Simulation summary

thermal ALD of Ru on Ru(0001) using Ru(DMPD)(EtCp) followed by N2H4, doses: 10 Pa for 2 s then 100 Pa for 10 s, with 5 s purges, dmpd: 2,4-dimethylpentadienyl / a mean-field microkinetic model on optB88-vdW//rev-vdW-DF2 (worse than guessing on published processes) (remark: this model missed its lab check; the model has no sink for the precursor's carbon, so any that stays limits growth; no growth of Ru, with solid C favoured; that may be false, as this functional puts deposition too far uphill) / net number of Ru atoms deposited per unit area per cycle at 100 °C: 0.00 atoms/nm² / net number of Ru atoms deposited per unit area per cycle at 200 °C: 0.00 atoms/nm² / net number of Ru atoms deposited per unit area per cycle at 300 °C: 0.00 atoms/nm²